Computed values

formula	case	method	remark	relative energy with respect to the ferroelectric Pca2_1 phase [meV per formula unit]
HfO₂:Y,V (6.25 and 6.25 cat%, respectively) in the monoclinic P21/c phase	no applied stress, one SQS realization with cell contents Hf₂₈Y₂V₂O₆₄	DFT (LDA)	not checked against measurements	-41.1
non-polar orthorhombic (Pbcn) HfO2 with La on 6.25% of the cation sites and compensating vacancies on 1.56% of the O sites, with the dopants filling adjacent cation planes in turn, normal to the polar phase's b axis	stress-free, Hf30La2O63 cell	DFT-r2SCAN	not checked against measurements	30.0
non-polar orthorhombic (Pbcn) HfO2 with La on 12.5% of the cation sites and compensating vacancies on 3.12% of the O sites, with the dopants filling adjacent cation planes in turn, normal to the polar phase's b axis	stress-free, Hf28La4O62 cell	HSE06 on r²SCAN+rVV10 geometries	not checked against measurements	20.5
antipolar orthorhombic (Pbca) ZrO2 with Al on 3.12% of the cation sites and V on 3.12% of the cation sites	stress-free, one quasi-random Zr30AlVO64 cell	r²SCAN+rVV10	not checked against measurements	0.8
antipolar orthorhombic (Pbca) HfO₂ doped with 18.8 cat.% Ho, charge-compensated by oxygen vacancies on 4.69% of the O sites	no applied stress, one SQS realization with cell contents Hf₂₆Ho₆O₆₁	DFT-PBEsol	not checked against measurements; the polar phase is strongly distorted; a more distorted form of the stress-free antipolar phase is lower	2.7
Hf₀.₅Zr₀.₅O₂:Si,Ce (3.12 and 3.12 cat%, respectively) in the monoclinic P21/c phase	no applied stress, one SQS realization with cell contents Hf₁₅Zr₁₅SiCeO₆₄	HSE06 on r²SCAN+rVV10 geometries	not checked against measurements	-61.8
monoclinic P21/c Hf₀.₇₅Zr₀.₂₅O₂ with 12.5% cation-site La doping and 3.12% of O sites vacant for charge compensation	no applied stress, one SQS realization with cell contents Hf₂₁Zr₇La₄O₆₂	DFT (LDA)	not checked against measurements	-3.6
HfO₂:Si,Ce (3.12 and 3.12 cat%, respectively) in the monoclinic P21/c phase	no applied stress, one SQS realization with cell contents Hf₃₀SiCeO₆₄	DFT-r2SCAN	not checked against measurements	-53.9
Hf₀.₅Zr₀.₅O₂ in the monoclinic P21/c phase with cation-site fractions of 6.25% La and 3.12% Ce and a compensating O-site vacancy fraction of 1.56%	no applied stress, one SQS realization with cell contents Zr₁₅Hf₁₄La₂CeO₆₃	DFT (LDA)	not checked against measurements	-10.9
antipolar orthorhombic (Pbca) Hf0.5Zr0.5O2 with La on 6.25% of the cation sites, compensating vacancies on 1.56% of the O sites and uncompensated vacancies on 1.56% of the O sites	stress-free, one quasi-random Hf15Zr15La2O62 cell	r²SCAN+rVV10	not checked against measurements	-8.3
t-ZrO₂ (space group P42/nmc) with 3.12% of the anion sites occupied by Se	Zr₃₂O₆₂Se₂ periodic cell, no epitaxial constraint, relaxed lattice	r²SCAN+rVV10	this method missed its lab check; the tetragonal cell is distorted, and is tetragonal only on average	25.5
tetragonal (P42/nmc) Hf₀.₅Zr₀.₅O₂ co-doped with 3.12 at.% Sr and 3.12 at.% W (cation basis)	no applied stress, one SQS realization with cell contents Hf₁₅Zr₁₅SrWO₆₄	DFT (LDA)	the same calculation in r2SCAN+rVV10 missed its lab check	21.4
ZrO₂:Si,Ce (3.12 and 3.12 cat%, respectively) in the monoclinic P21/c phase	no applied stress, one SQS realization with cell contents Zr₃₀SiCeO₆₄	HSE06 on r²SCAN+rVV10 geometries	not checked against measurements	-62.3
monoclinic (P21/c) ZrO2 with Ba on 6.25% of the cation sites and W on 6.25% of the cation sites	stress-free, one quasi-random Zr28Ba2W2O64 cell	r²SCAN+rVV10	not checked against measurements	-15.2
m-phase Hf₀.₂₅Zr₀.₇₅O₂ (P21/c) with a germanium content of 3.12% of all cations	no applied stress, one SQS realization with cell contents Zr₂₄Hf₇GeO₆₄	DFT (LDA)	not checked against measurements	-39.0
monoclinic P21/c Hf₀.₂₅Zr₀.₇₅O₂ with 6.25% cation-site Sc doping and 1.56% of O sites vacant for charge compensation	no applied stress, one SQS realization with cell contents Zr₂₃Hf₇Sc₂O₆₃	HSE06 on r²SCAN+rVV10 geometries	not checked against measurements	-65.3
antipolar orthorhombic (Pbca) HfO2 with Sc on 12.5% of the cation sites and W on 6.25% of the cation sites	stress-free, one quasi-random Hf26Sc4W2O64 cell	HSE06 on r²SCAN+rVV10 geometries	not checked against measurements	-4.0
monoclinic (P21/c) ZrO2 with Mg on 6.25% of the cation sites and Ta on 12.5% of the cation sites	stress-free, one quasi-random Zr26Ta4Mg2O64 cell	DFT-r2SCAN	not checked against measurements	-60.2
vacancy-compensated C-doped ZrO₂ (monoclinic, P21/c) with 1.56% C on anion sites and 1.56% vacancies on O sites	Zr₃₂CO₆₂ periodic cell, no epitaxial constraint, relaxed lattice	DFT-r2SCAN	not checked against measurements	-60.0
antipolar Pbca-Hf₀.₅Zr₀.₅O₂ with 6.25% of the host cations replaced by aluminum and 6.25% by phosphorus	no applied stress, one SQS realization with cell contents Hf₁₄Zr₁₄Al₂P₂O₆₄	DFT-r2SCAN	not checked against measurements	38.1
tetragonal (P42/nmc) HfO₂ with N on 1.56% and H on 1.56% of the anion sites	Hf₃₂O₆₂NH periodic cell, no epitaxial constraint, relaxed lattice	DFT-r2SCAN	the same calculation in r2SCAN+rVV10 missed its lab check	80.3
tetragonal (P42/nmc) ZrO2 with Mg on 3.12% of the cation sites and Ta on 6.25% of the cation sites	stress-free, one quasi-random Zr29Ta2MgO64 cell	DFT-r2SCAN	the same calculation in r2SCAN+rVV10 missed its lab check	28.8
tetragonal (P42/nmc) HfO2 with Y on 12.5% of the cation sites and compensating vacancies on 3.12% of the O sites, with the dopants filling adjacent cation planes in turn, normal to the polar phase's c axis	stress-free, Hf28Y4O62 cell	DFT-PBEsol	the same calculation in r2SCAN+rVV10 missed its lab check; a more distorted form of the stress-free polar phase is lower; the tetragonal cell is distorted, and is tetragonal only on average	-26.9
tetragonal (P42/nmc) ZrO₂ co-doped with 12.5 at.% La and 6.25 at.% W (cation basis)	no applied stress, one SQS realization with cell contents Zr₂₆La₄W₂O₆₄	DFT-PBEsol	the same calculation in r2SCAN+rVV10 missed its lab check; the tetragonal cell is distorted, and is tetragonal only on average	-34.0
t-ZrO₂ (space group P42/nmc) with 3.12% of the anion sites occupied by S	Zr₃₂O₆₂S₂ periodic cell, no epitaxial constraint, relaxed lattice	DFT-r2SCAN	the same calculation in r2SCAN+rVV10 missed its lab check; the tetragonal cell is distorted, and is tetragonal only on average	34.1
non-polar orthorhombic (Pbcn) HfO2 with Ca on 3.12% of the cation sites and Ta on 6.25% of the cation sites	stress-free, one quasi-random Hf29Ta2CaO64 cell	DFT-r2SCAN	not checked against measurements	16.3
N,F-codoped monoclinic Hf₀.₅Zr₀.₅O₂ (P21/c) with N on 1.56% and F on 1.56% of anion sites	no applied stress, one SQS realization with cell contents Hf₁₆Zr₁₆O₆₂NF	DFT-PBEsol	not checked against measurements	-58.6
tetragonal (P42/nmc) ZrO₂ co-doped with 3.12 at.% Ba and 6.25 at.% Ta (cation basis)	no applied stress, one SQS realization with cell contents Zr₂₉Ta₂BaO₆₄	r²SCAN+rVV10	this method missed its lab check	22.8
P42/nmc tetragonal Hf₀.₇₅Zr₀.₂₅O₂, Sc on 12.5% of cation sites, compensating O vacancies on 3.12% of O sites	no applied stress, one SQS realization with cell contents Hf₂₁Zr₇Sc₄O₆₂	DFT (LDA)	the same calculation in r2SCAN+rVV10 missed its lab check	-2.1
tetragonal (P42/nmc) HfO2 with Al on 12.5% of the cation sites and Mo on 6.25% of the cation sites	stress-free, one quasi-random Hf26Al4Mo2O64 cell	DFT-PBEsol	the same calculation in r2SCAN+rVV10 missed its lab check; the tetragonal cell is distorted, and is tetragonal only on average	-34.5